Computed values

hexagonal MoVS4 in P-6m2 was studied in PBE+D3(BJ), where its magnetization M equals 0.12 Bohr magnetons per atom. Within PBE+U, monoclinic Li5Mn7O12 in C2 is found to have a magnetization M of 1.25 Bohr magnetons per atom.